Simulation summary

(10-10)-oriented AgCo surface (space group P-3m1, No. 164), film 9.3 angstroms in thickness by r2SCAN+rVV10 → magnetic moment 0.96 μB/atom
Sn2NbS4Se2 (space group C2/m, No. 12) by HSE06+D3(BJ) → density of states within about 0.4 eV of the Fermi level 0.190 states/eV per atom
CuTi5 (space group Cmmm, No. 65) by SevenNet-0 (machine-learned potential) → formation energy -0.05 eV/atom
Ru2SrGeAs (space group I4mm, No. 107), substitutional Fe impurity at the Ru site (Fe_Ru), 1/10 substitution by DFT (PBEsol) → density of states within about 0.4 eV of the Fermi level 0.542 states/eV per atom
(1 0 0)-oriented AuAgCs2Cl6 surface (space group I4/mmm, No. 139), film 14.4 angstroms in thickness by r2SCAN+D3(BJ)+SOC → surface energy 0.26 J/m2
(0 0 1)-oriented In6Ni4La surface (space group I-42m, No. 121), film 9.5 angstroms in thickness by hybrid DFT (HSE06) → theoretical band gap 0.00 eV
TiNb2Mn3 (space group P4/mmm), (110) surface, 4.2 Å film by mBEEF (remark: doubtful) → magnetic moment 0.82 μB/atom
Ru2B3 (space group P63/mmc), Br substituting for B (6-fold site), 1 in 24 by LDA (VWN) → density of states within about 0.4 eV of the Fermi level 0.379 states/eV per atom
Ni8Co2MnFe (space group P-31m, No. 162) by DFT (r2SCAN) → bulk modulus 201 GPa
Ni9Ge2As (space group P4/mmm, No. 123), neutral Ge-on-Ni antisite (Ge_Ni) (site 4 of 4), supercell size: 48 atoms, reference: pure elements by MACE-MPA-0 (machine-learned potential) → formation energy 0.69 eV
InZn6Ba2 (space group P-3m1, No. 164) by SevenNet-l3i5 (machine-learned potential) → formation energy -0.21 eV/atom
CoGa2Al6 (space group Immm), (001) surface, 12.5 Å film by DFT (LDA) → density of states within about 0.2 eV of the Fermi level 0.420 states/eV per atom
Pt3RhZr2Si4 (space group P-4m2, No. 115), substitutional Hf impurity at the Zr site (Hf_Zr), 1/8 substitution by DFT (r2SCAN) → density of states within about 0.4 eV of the Fermi level 0.226 states/eV per atom
orthorhombic tungsten(VI) oxide (space group Pbcn, No. 60), substitutional Ru impurity at the W site (Ru_W), 1/8 substitution by hybrid DFT (HSE06) (remark: doubtful: the cell isn't fully relaxed) → substitution energy 6.91 eV
SnFe2Ta (space group Fm-3m, No. 225), neutral Sn-on-Ta antisite (Sn_Ta), supercell size: 32 atoms, reference: pure elements by DFT (r2SCAN) (remark: not the ground state) → formation energy 1.77 eV
low-pressure magnesium boron nitride, substitutional Ta impurity at the Mg site (Ta_Mg) (3-fold site), 1/24 substitution by BEEF-vdW (remark: doubtful: the moment doesn't fit the electron count, so bands are partly filled on this k-mesh) → net spin moment of the cell 2.002 μB, largest spin moment on one atom 0.977 μB